Computed values

Ni2PdPt [Cmmm] by PBEsol -> mean density of states in a window of roughly ±0.4 eV centred on EF 1.492 states/eV per atom, spin polarisation near the Fermi level -45.73 %, largest local spin magnetic moment μ_spin 0.766 μB